Calculated properties

Q: What does r²SCAN on HSE06 geometries give for the $\mathrm{Fe_{Ga}}$–$\mathrm{Si_{Ga}}$ complex in wurtzite GaN (charge +1, spin 5/2, about C1 symmetry, nucleus: Ga with 4 N at 1.94 to 1.96 Å, 3.18 Å from the atom with the most spin) (remark: the isotropic part lacks core polarization; in a test radical the isotropic part was over 25% off the all-electron value)?
A: The A$_{iso}$(⁶⁹Ga) is 7.07 MHz and the ⁶⁹Ga anisotropic hyperfine parameter b (A∥ = a + 2b) is 1.14 MHz.